Au2Bi (space group Fd-3m), r2SCAN structure; HSE06 + Boltzmann transport with a constant mean free path (remark: not checked against measurements); transverse Lorentz-force magnetoresistance Δρ/ρ (mean over three axes, B × MFP = 100 T nm) 2.5 %; transverse Lorentz-force magnetoresistance Δρ/ρ (mean over three axes, B × MFP = 1000 T nm) 68 %; ordinary (orbital) longitudinal magnetoresistance averaged over three axes at a field–mean-free-path product of 100 T nm 1.1 %; ordinary (orbital) longitudinal magnetoresistance averaged over three axes at a field–mean-free-path product of 1000 T nm 11 %
P_Se substitutional impurity in unsupported Janus monolayer WSSe with 2H structure; dielectric-dependent range-separated hybrid r²SCAN (remark: depends on the cell's size; a charge is only barely stable; such values missed their lab check); trap level E_t − E_v (+/0) 0.07 eV; trap depth E_c − E_t (+/0) 2.70 eV; vacuum-aligned ε(+1/0) -6.05 eV
4H-carborundum, (Vac_C + Vac_C) complex, 4H polytype, charge -1, spin 1/2, on the quasi-cubic site of C and the quasi-cubic site of C, about C1 symmetry, nucleus: C with 4 Si at 1.88 to 1.90 Å, 1.88 Å from the atom with the most spin; HSE; A_iso(¹³C) 18.0 MHz; dipolar ¹³C hyperfine coupling constant T (A∥ = a_iso + 2T) 3.51 MHz; atomic spin population (Voronoi partitioning) 0.039 electrons; PAW-sphere s spin population of the atom 0.003 electrons; net p-electron spin within the atom's projector augmented-wave sphere 0.015 electrons
densified non-crystalline SiO2, one HCl molecule, at one cell's lowest site, centred 2.78 Å from the nearest atom of the undisturbed glass, closest contact H to O 1.84 Å, at rest; r²SCAN+rVV10 (remark: the glass is a bond-switching model; for the intact gas, which may also react with the glass); total Bader charge of the molecule 0.00 e; molecular bond length d 1.291 angstrom; largest single-atom displacement of the glass network 0.14 angstrom; distortion energy of the glass matrix 0.12 eV
loss of one I atom from adsorbed SiI3 to the surface, forming SiI2* and I*, on Si-terminated NbSi2(10-12); rev-vdW-DF2 (remark: not checked against measurements; the surface itself rearranges); energy of reaction with all species adsorbed separately -0.62 eV
P42/nmc ZrO2 containing 3.12 cation% Sn and non-compensating O vacancies on 3.12% of the O sublattice, stress-free, one quasi-random Zr31SnO62 cell; GGA-PBEsol (remark: the same calculation in r2SCAN+rVV10 missed its lab check); average clamped static dielectric constant 49.6; smallest principal component of the clamped static dielectric tensor 21.3; intermediate principal value of the clamped static dielectric tensor 58.8; largest principal static relative permittivity ε^S 68.7
TaP (tantalum monophosphide) (space group I41md), free-standing (001) slab, 1.71 nm thick,, 12 atomic layers, unlike faces with the top one Ta-terminated, 300 K, current along the less conductive in-plane <100> axis; RPBE on rescaled r²SCAN geometries (remark: not checked against measurements; functionals differ widely on its moments); Sharvin conductance per unit width with E_F shifted by -0.2 eV 8.84 G₀/nm; Sharvin conductance per unit width with E_F shifted by -0.1 eV 8.78 G₀/nm; Sharvin conductance per unit width with E_F shifted by +0.1 eV 6.16 G₀/nm; Sharvin conductance per unit width with E_F shifted by +0.2 eV 4.26 G₀/nm
As in place of one Si atom 3.1 Å below the Si-terminated PtSi(011) surface, axes b < a < c; rev-vdW-DF2; h_As above the clean-surface top atomic plane -2.99 angstrom; deviation of the arsenic atom from the regular lattice position 0.07 angstrom; shortest As–Pt distance 2.50 angstrom; shortest As–Si distance 2.97 angstrom; net Bader charge of As 0.37 e; largest host-lattice atomic displacement u_max 0.21 angstrom
a free-standing (112) film of 8 cation layers cut from tetragonal (P42/nmc) ZrO2, indexed on a 3.6 × 3.6 × 5.2 Å cell, with 3 HCl taken up on each face per 37 Å² cell; r²SCAN+rVV10 (remark: not checked against measurements; it may have no barrier to the lower form; only metastable); average bond length d_avg of Cl at the surface (cation coordination number 1) 2.52 angstrom; average Bader charge of surface Cl bonded to 1 cation -0.66 e; mean bond length of surface chlorine with 2 cation neighbours 2.65 angstrom; average Bader charge of 2-fold coordinated surface Cl -0.69 e; mean bond length of surface oxygen with 3 cation neighbours 2.08 angstrom; average Bader charge of 3-fold coordinated surface O -1.29 e
oxygen vacancy (V_O) close to the interface between amorphous SiO2 and amorphous InGaZnO4 (model 2), 5.7 Å into the amorphous SiO2 from interface 2; HISS (remark: one site in one model; shallow levels aren't counted); stable charge state at the a-InGaZnO4 VBM 2 e; equilibrium charge state at E_F = E_C in a-InGaZnO4 0.00 e
removal of one neutral fluorine atom from gaseous PbOF⁻ to leave PbO⁻; ωB97M-V//ωB97X-D3(BJ) (remark: not checked against measurements); dissociation energy at 0 K 4.89 eV
amorphous oxide with a metal composition of In:Ga:Zn = 1:3:2, O atom (bonded to 1 Ga and 2 Zn at 1.81 to 1.88 Å), defect-free, quenched sample 4; r²SCAN with semicore states (remark: such values missed their lab check; a learned potential made the glass); C_Q(¹⁷O) 4.98 MHz